First-principles data

[HSE06 on r2SCAN geometries] InGaZnO4 quenched into the amorphous state at 3 K ps⁻¹, In atom (neighbours O at 2.08, 2.11, 2.17, 2.18, 2.33 and 2.51 Å; nearest metal Ga at 3.18 Å; 3.87 Å from the defect) at interstitial H (charge 0; as H on metal; nearest metals Zn at 1.7 Å, Zn at 1.8 Å, Ga at 2.9 Å, Zn at 3.4 Å and Zn at 3.5 Å) (remark: a learned potential made the glass; this method's Ga and In couplings were 30 to 70% too small in two measured radicals; the isotropic part lacks core polarization; this form is never the stable one in HSE06): isotropic ¹¹⁵In hyperfine coupling = -94.7 MHz, principal ¹¹⁵In hyperfine value (smallest in size) = -93.1 MHz, principal ¹¹⁵In hyperfine value (middle in size) = -94.8 MHz, principal ¹¹⁵In hyperfine value (largest in size) = -96.3 MHz